At the GGA-PBEsol level, the (010) face of orthorhombic Cr-Rh compound CrRh2 in #63 (6.8 Å thick layer) shows a γ_surf of 3.1 J/m2.
At the PET-OMAD-S (machine-learned potential) level, the (11-20) face of rhombohedral Hf3C2 (hafnium carbide) in #166 (4.9 Å thick layer) shows a γ_surf of 2.9 J/m2.